Task: estimate the rev-vdW-DF2 result for PO_ads → O_ads + P_ads on CoAl(110), Al/Co-terminated.
Answer: oxygen-phosphorus distance in the activated complex (bond being broken) 1.97 angstrom, magnitude of the imaginary frequency at the transition state in the rigid-slab approximation 110 cm⁻¹, Q_ads^TS (Bader, net) -1.43 e and ZPE correction to Ea,fwd -0.04 eV